First-principles data

amorphous HfO₂ with 6.7×10¹⁴ F atoms/cm², ligand transfer F* + Al(C2H5)3 → C2H5* + AlF(C2H5)2, which hands C2H5 to a top Hf atom (originally bonded to 5 F and 1 O), cell area 1.19 nm² by r2SCAN+rVV10 (remark: one patch of a glass that a learned potential made; the surface is metastable, as it has a lower form) → new carbon–hafnium bond length in the product 2.19 Å